[r²SCAN+rVV10] C14H11Br2N in P21: shear modulus = 4.3 GPa, Young's modulus = 11.5 GPa, Poisson ratio = 0.34, density = 1.98 g/cm³, hydrostatic bulk modulus = 11.1 GPa, universal anisotropy index = 1.9
[hybrid DFT (HSE06)] BaCeN2 in P63/mmc: calculated band gap = 1.5 eV
[hybrid DFT (HSE06)] NpCsBS4 in P21/m: calculated least direct gap = 1.63 eV
[DFT (r2SCAN)] Sr5AuIn4 in P4/mmm: mean Bader charge (Sr) = 1.29 e, mean Bader charge (Au) = -1.47 e, mean Bader charge (In) = -1.25 e